Simulation summary

non-crystalline InGaZnO4, O atom (neighbours Zn at 2.04 Å (which has 4 O), In at 2.08 Å (5 O), Zn at 2.09 Å (4 O), In at 2.11 Å (5 O); 2.75 Å from the defect) at an O vacancy (charge 0; the missing O was bonded to 2 In and 1 Zn; nearest metals Zn at 1.7 Å, In at 1.8 Å, In at 2.2 Å, Zn at 2.7 Å and Zn at 3.1 Å) by r2SCAN with half a core hole (remark: such values missed their lab check; a learned potential made the glass) → shift of the onset of the O K-edge absorption (relative to the same atom without the defect) -0.67 eV, shift of the centroid of the O K-edge absorption (relative to the same atom without the defect) -0.19 eV
amorphous phase of In-Ga-Zn-O with 2:1:2 cation stoichiometry, O atom (of a hydroxyl; neighbours Zn at 1.92 Å (which has 4 O), In at 2.18 Å (5 O); H at 0.990 Å; 0.99 Å from the defect) at interstitial H (charge +1; as a hydroxyl; nearest metals Zn at 2.4 Å, In at 2.5 Å, Ga at 2.5 Å, Ga at 2.5 Å and Zn at 2.6 Å) by LAK with a full core hole on r2SCAN geometries (remark: such values missed their lab check; a learned potential made the glass) → shift of the onset of the O K-edge absorption (relative to the same atom without the defect) 1.37 eV, shift of the centroid of the O K-edge absorption (relative to the same atom without the defect) 0.60 eV
amorphous ternary oxide containing indium and gallium in a mole ratio of 3 to 1, O atom (neighbours Ga at 1.80 Å (which has 4 O), In at 2.16 Å (6 O), In at 2.18 Å (5 O); 2.98 Å from the defect) at an O vacancy (charge +2; the missing O was bonded to 2 In and 1 Ga; nearest metals In at 2.5 Å, In at 2.6 Å, Ga at 2.9 Å, Ga at 3.1 Å and In at 3.5 Å) by r2SCAN with a full core hole (remark: such values missed their lab check; a learned potential made the glass) → shift of the onset of the O K-edge absorption (relative to the same atom without the defect) -0.23 eV, shift of the centroid of the O K-edge absorption (relative to the same atom without the defect) 0.09 eV
amorphous ternary oxide containing indium and zinc in a mole ratio of 1 to 1, O atom (neighbours Zn at 1.85 Å (which has 4 O), In at 2.13 Å (6 O), In at 2.19 Å (6 O); 3.82 Å from the defect) at an O vacancy (charge 0; the missing O was bonded to 4 In; nearest metals In at 1.7 Å, In at 2.2 Å, In at 2.3 Å, In at 2.6 Å and Zn at 3.1 Å) by LAK with a full core hole on r2SCAN geometries (remark: such values missed their lab check; a learned potential made the glass; includes a lasting rearrangement of the glass) → shift of the onset of the O K-edge absorption (relative to the same atom without the defect) -0.13 eV, shift of the centroid of the O K-edge absorption (relative to the same atom without the defect) 0.35 eV
amorphous phase of In-Ga-Zn-O with 4:1:1 cation stoichiometry, O atom (neighbours In at 2.06 Å (which has 5 O), In at 2.12 Å (5 O), In at 2.14 Å (5 O); 2.24 Å from the defect) at an O vacancy (charge +2; the missing O was bonded to 4 In; nearest metals In at 2.3 Å, In at 2.3 Å, In at 2.5 Å, In at 2.6 Å and Ga at 3.7 Å) by r2SCAN with half a core hole (remark: such values missed their lab check; a learned potential made the glass) → shift of the onset of the O K-edge absorption (relative to the same atom without the defect) -0.09 eV, shift of the centroid of the O K-edge absorption (relative to the same atom without the defect) -0.22 eV
amorphous phase of In-Ga-Zn-O with 3:1:2 cation stoichiometry, O atom (of a hydroxyl; neighbours Zn at 1.99 Å (which has 5 O), In at 2.21 Å (6 O), In at 2.45 Å (6 O); H at 0.967 Å; 0.97 Å from the defect) at interstitial H (charge +1; as a hydroxyl; nearest metals Zn at 2.5 Å, Ga at 2.5 Å, In at 2.6 Å, In at 2.8 Å and In at 2.9 Å) by LAK with a full core hole on r2SCAN geometries (remark: such values missed their lab check; a learned potential made the glass) → shift of the onset of the O K-edge absorption (relative to the same atom without the defect) 2.24 eV, shift of the centroid of the O K-edge absorption (relative to the same atom without the defect) 0.74 eV
amorphous phase of In-Ga-Zn-O with 1:1:4 cation stoichiometry, O atom (of those within 4 Å) whose 1s level changes most at an O vacancy (charge 0) by r2SCAN with half a core hole (remark: such values missed their lab check; a learned potential made the glass; some sites may ionize in a larger cell; some sites include a lasting rearrangement of the glass) → shift of the onset of the O K-edge absorption (relative to the same atom without the defect, mean over 16 sites) -0.37 eV, shift of the onset of the O K-edge absorption (relative to the same atom without the defect, lowest of 16 sites) -0.96 eV, shift of the onset of the O K-edge absorption (relative to the same atom without the defect, highest of 16 sites) 0.22 eV, scatter (1σ) of the shift of the onset of the O K-edge absorption (over 16 sites) 0.36 eV, shift of the onset of the O K-edge absorption (relative to the same atom without the defect, mean over the 4 sites where it's bonded to 1 Ga and 3 Zn) -0.18 eV, shift of the onset of the O K-edge absorption (relative to the same atom without the defect, mean over the 4 sites where it's bonded to 4 Zn) -0.43 eV
amorphous In-Ga-Zn oxide (In:Ga:Zn = 3:1:1), O atom (of a hydroxyl; neighbours In at 2.20 Å (which has 5 O), In at 2.21 Å (6 O), In at 2.38 Å (6 O); H at 1.009 Å; 1.01 Å from the defect) at interstitial H (charge +1; as a hydroxyl; nearest metals In at 2.6 Å, In at 2.6 Å, In at 2.8 Å, In at 2.9 Å and In at 3.1 Å) by r2SCAN with a full core hole (remark: such values missed their lab check; a learned potential made the glass) → shift of the onset of the O K-edge absorption (relative to the same atom without the defect) 1.95 eV, shift of the centroid of the O K-edge absorption (relative to the same atom without the defect) 1.26 eV